- ordered InP0.2As0.8 (space group I-4m2), +2.4% biaxial strain in the (001) plane: SevenNet-l3i5+D3(BJ) (machine-learned potential) lowest zone-centre optic mode frequency (negative when imaginary) 43.15 1/cm
- CdThNAs (space group R-3m): SevenNet-0+D3(BJ) (machine-learned potential) formation energy from the elements -1.1 eV per atom